a-InZnO (In:Zn = 5:1), In atom (neighbours O at 2.10, 2.15, 2.16, 2.26 and 2.50 Å; H at 2.10 Å; nearest metal Zn at 3.22 Å; 2.1 Å from the defect) at an O vacancy holding two H (charge +1; as two H on metals; the missing O was bonded to 4 In and 1 Zn; nearest metals Zn at 1.9 Å, In at 2.4 Å, In at 2.6 Å, In at 2.8 Å and In at 2.8 Å) / LAK on r²SCAN geometries (remark: a learned potential made the glass; the structure isn't a minimum in HSE06; this form is never the stable one in HSE06) / s-projected atomic spin population (PAW sphere) -0.005 electrons / atomic p spin population (PAW sphere) 0.005 electrons / d component of the site-projected spin magnetisation (PAW sphere) 0.013 electrons
fluorine-passivated α-Al$_2$O$_3$(0001) with 10.2 fluorine atoms per nm², reaction Al* + 3 F* + 2 CH3OH(g) → Al vacancy + AlF(OCH3)2(g) + 2 HF(g) at a top Al atom (originally bonded to 3 F and 3 O), with surface reconstruction, 1.37 nm² surface cell / RPBE//r²SCAN+rVV10 (remark: r2SCAN+rVV10 missed its lab check on which materials etch; the starting site has a lower form; the surface has many rebuilt forms, and lower ones may exist) / overall reaction energy, normalized per atom removed 3.92 eV
a-InZnO (In:Zn = 2:1), O atom (neighbours Zn at 1.95 Å (which has 4 O), In at 2.15 Å (6 O), In at 2.22 Å (4 O), In at 2.23 Å (6 O); 3.39 Å from the defect) at an O vacancy (charge +1; the missing O was bonded to 4 In; nearest metals In at 2.0 Å, In at 2.3 Å, In at 2.4 Å, In at 2.8 Å and Zn at 3.7 Å) / LAK on r²SCAN geometries (remark: not checked against measurements; a learned potential made the glass; the structure isn't a minimum in HSE06; it may ionize in a larger cell; this form is never the stable one in HSE06) / one-third of the trace of the ¹⁷O hyperfine tensor -31.6 MHz / ¹⁷O hyperfine tensor eigenvalue closest to zero -24.0 MHz / intermediate-magnitude principal value of the ¹⁷O hyperfine tensor -24.1 MHz / largest-magnitude principal value of the ¹⁷O hyperfine tensor -46.6 MHz
am-InGaZnO$_4$, O atom (neighbours Ga at 1.87 Å (which has 3 O), In at 2.10 Å (5 O), Zn at 2.10 Å (5 O), Ga at 2.11 Å (5 O); 3.08 Å from the defect) at an O vacancy (charge +1; the missing O was bonded to 2 Ga and 1 Zn; nearest metals Ga at 1.7 Å, Zn at 1.9 Å, In at 2.8 Å, Ga at 2.8 Å and In at 3.4 Å) / LAK on r²SCAN geometries (remark: a learned potential made the glass; this form is never the stable one in HSE06) / s-projected atomic spin population (PAW sphere) 0.004 electrons / atomic p spin population (PAW sphere) 0.058 electrons
reaction of adsorbed cyclo[C(CHCH)CHCHCHCHCH] with adsorbed O to adsorbed cyclo[C(CCH)CHCHCHCHCH] and OH on Mo(110) / rev-vdW-DF2 (remark: not checked against measurements) / ΔE$_{rxn}$ (species adsorbed separately) 0.48 eV
interstitial H near the interface of Al2O3 on As-terminated In0.5Ga0.5As(001), 1.2 Å into the In0.5Ga0.5As from interface 2, the lower As-terminated (001) face of In0.5Ga0.5As against Al2O3, bonded to 1 As at charge +1, bonded to 1 As at charge -1 / HSE06 hybrid DFT (remark: one site in one model) / total spin magnetization in charge state 0 1 Bohr magnetons / shortest bond distance from the H atom, to a neighbouring As, charge state 0 1.57 Å / IAO-based partial atomic charge on H at total charge 0 -0.01 e / maximum on-site spin moment from Hirshfeld partitioning, on As, charge state 0 0.61 Bohr magnetons
otherwise hydrogen-terminated Si(001) 2x1 surface, reaction GeH3* → GeH* + H2(g) (elimination from an adsorbed fragment; the group's H leaves with one of its own H atoms) at the two atoms of one dimer (Ge-GeH3 and Ge-H), 2.36 nm² simulation cell / ωB97M-V//r²SCAN+rVV10 with a CCSD(T) cluster correction (remark: not checked against measurements) / reaction energy to the separated products 1.44 eV / reaction energy ΔE before by-product desorption, products adsorbed 1.41 eV / energy needed to release the adsorbed product into the gas phase 0.02 eV
the intermediate in the aqueous cleavage of the Si-O bond of Si(OSiH3)3-OSiH3 (a cluster model of SiO2) by OH⁻, 3 further explicit waters, etchant at 1 mol/L, associative path; at this point: adduct / ωB97M-V/SMD//B3LYP-D4 / Wiberg bond index of the Si–O bond to the leaving group 0.62 / net atomic charge of the silicon centre from intrinsic atomic orbitals 1.84 e / IAO charge on the leaving O -1.00 e
gas-phase ion-pair formation e⁻ + AsCl2(NHtBu) → AsCl(NHtBu)⁺ + Cl⁻ + e⁻ / r²SCAN-D4//ωB97X-D3(BJ) (remark: not checked against measurements) / minimum energy thermochemically required for the reaction at 0 K 6.49 eV
lone lithium adatom on suspended monolayer 1H-WS$_2$ with a tungsten monovacancy / RPBE on r²SCAN+rVV10 geometries (remark: not checked against measurements; a trap on the path costs more to leave; leaving the opening costs more) / cross-layer diffusion barrier starting at the landing site 0.03 eV
hydroxylated m-HfO$_2$($\bar{1}$11) (2.3 terminal OH and 2.3 μ-OH per nm²), band of the O-H stretch of weakly hydrogen-bonded OH bonded to Hf (the lower in wavenumber of 2 such; one mode per cell) at the reacting site after the step O-H* + HfI4 → O-HfI3* + HI, slab model with a cell area of 1.3 nm² / rev-vdW-DF2 (remark: such values missed their lab check in r2SCAN+rVV10; the product may have lower forms) / ω$_{harm}$ 3542 cm^-1
interstitial H in amorphous In-Ga-Zn oxide (In:Ga:Zn = 2:1:2), mean over 3 sites with 2 In + 1 Ga around the hydroxyl's O, Fermi level at the conduction band minimum, against ½H2 / HSE06 hybrid DFT (remark: a learned potential made the glass; not checked against measurements) / charged-state formation energy (q = +1) -1.11 eV
gas-phase reaction [NiCl2]2 → 2 NiCl2 / a collision-limit estimate on PBE0-D3(BJ) (remark: not checked against measurements; a ground state's spin is unsure) / log10 of the upper-bound first-order rate constant (s⁻¹) in the high-pressure limit at 200 °C 2.7 / log10 of the upper-bound first-order rate constant (s⁻¹) in the high-pressure limit at 300 °C 5.2 / log10 of the upper-bound first-order rate constant (s⁻¹) in the high-pressure limit at 400 °C 7.0
aqueous cleavage of the Ge-Ge bond of Ge(GeH3)(OH)2-GeH3 (a cluster model of germanium) by HF with H3O⁺, associative route in 1 M pre-associated etchant with 3 extra explicit solvent waters / ωB97M-V/C-PCM//B3LYP-D4 (remark: this method missed its lab check; in ωB97M-V/SMD it lies below a neighboring minimum, so is no barrier from that side) / ΔG(TS3, 2 H transfers) vs. separated reactants at 25 °C 148.5 kJ mol⁻¹
reaction 3 NiCp(NO)(g) + SiCl4(g) + 7/2 H2(g) → Ni3Si(s) + 3 CpH(g) + 3 NO(g) + 4 HCl(g) / optB88-vdW//rev-vdW-DF2 (remark: this method missed its lab check, putting depositions too far uphill) / E$_{elec}$(products) − E$_{elec}$(reactants) 4.35 eV / reaction free energy at 200 °C with each gas at 1 bar 2.21 eV / reaction free energy at 300 °C with each gas at 1 bar 1.76 eV / reaction free energy at 400 °C with each gas at 1 bar 1.31 eV
polar orthorhombic (Pca21) HfO$_2$ with Cr on 18.8% of the cation sites and compensating vacancies on 4.69% of the O sites, stress-free, one Hf$_{26}$Cr$_6$O$_{61}$ SQS, monodomain, 1 = long axis, 3 = polarization direction with fluorite as the nonpolar reference / DFT (PBEsol) (remark: not checked against measurements) / elastic modulus C44 77 GPa / elastic modulus C55 49 GPa / elastic modulus C66 86 GPa
gaseous ZnO, name: zinc monoxide / CCSD(T)//ωB97X-D3(BJ) (remark: the neutral has a lower form) / adiabatic electron affinity EA_ad 2.48 eV
hydroxylated m-ZrO$_2$($\bar{1}$11) with 2.3 terminal OH, 2.3 bridging OH and 2.3 adsorbed H$_2$O per nm², band of the free O-H stretch of hydrogen-bonded OH2 bonded to Zr (3 modes per cell), slab model with a cell area of 1.3 nm² / r²SCAN+rVV10 (remark: such values missed their lab check in r2SCAN+rVV10; rough for a hydrogen-bonded group) / anharmonic vibrational frequency in the Morse approximation 3531 cm^-1
organosilicate glass (SiCOH) with one methyl group to each Si (modelled as Si22C22O33H66), reaction Si-O + HF → Si-F + H-O of one molecule with one Si-O bond, at one 1.62 Å bond picked as typical, with the attacked Si bonded to 3 O and 1 C, and the leaving O to 2 Si at an angle of 150° to the bond / rev-vdW-DF2 on r²SCAN+rVV10 geometries (remark: the same calculation in r2SCAN+rVV10 missed its lab check on reaction energies; the glass is a bond-switching model) / reaction energy ΔE referenced to the isolated molecule and the bare glass, negative if favorable -0.42 eV
Si vacancy with added 3 H near the interface of SiO2 on the polar faces of 4H-SiC, d = 3.2 Å into 4H-SiC, interface 1: SiO$_2$/Si-face 4H-SiC(0001) / TASK (remark: one site in one model; the same calculation in HSE06 missed its lab check) / E(0/-1) − E$_V$ in terms of the 4H-SiC valence band edge 1.11 eV
reaction C2* → 2 C* on Ni/Si-terminated NiSi(010) (axes b < a < c) / optB88-vdW//rev-vdW-DF2 (remark: not checked against measurements; the surface itself rearranges) / ΔE$_{rxn}$ (species adsorbed separately) -0.02 eV
Cd–Ir pair (neutral atoms, isolated), lowest-energy electronic solution found, vs. two non-interacting atoms / scalar-relativistic ωB97M-V (remark: not checked against measurements) / two-body interaction energy at 0.9 Å separation 450.3 eV / two-body interaction energy at 1 Å separation 282.0 eV
Pt/1H-WSe$_2$ free-standing monolayer with two adjacent top-face Se monovacancies (one Pt atom), activated state for permeation through the membrane / r²SCAN+rVV10 (remark: the path crosses beside the opening) / z (mid-plane of the sheet = 0) -1.90 Å / electrons lost by Pt according to Bader charge analysis -0.30 e / μ_Pt (Hirshfeld) 0.00 Bohr magnetons / N↑ − N↓ 0 Bohr magnetons / shortest Pt-Se distance 2.31 Å / shortest Pt-W distance 2.44 Å
bare NiAl (110) substrate, surface Ni atom (bonded to 6 Al and 4 Ni, and to O of the adsorbate; 0.1 Å below the adsorbate-free surface's top heavy atom) beside reacted acetic acid (split into C2H3O (on Al and Ni) and OH (on Al and Ni)), coverage = 1.08/nm2 / PBEsol ΔSCF on r²SCAN+rVV10 geometries (remark: its lab check passed, but had no case like this; other products may be lower) / Ni 2p3/2 XPS peak position on a Fermi-referenced binding-energy scale calibrated with one measured line 852.37 eV / Ni 2p3/2 chemical shift referenced to the substrate's own Ni 2p3/2 line -0.50 eV